Computed values

## BeGeSb2 (I-42d), (110) surface, 8.2 Å film
r²SCAN results
surface energy: 0.76 J/m2

## K4CsH5 (C2/m), (100) facet, film thickness 11.7 Å
HSE06 results
surface energy: 0.29 J/m2

## Zn9Hf2Sc (C2/m), (100) facet, film thickness 12.5 Å
r²SCAN results
surface energy: 1.56 J/m2

## SnCs2BrI3 (Immm), (100) facet, film thickness 14.4 Å
rMS-RPBEl results
remark: doubtful: it includes the strain energy of another functional's geometry
surface energy: 0.03 J/m2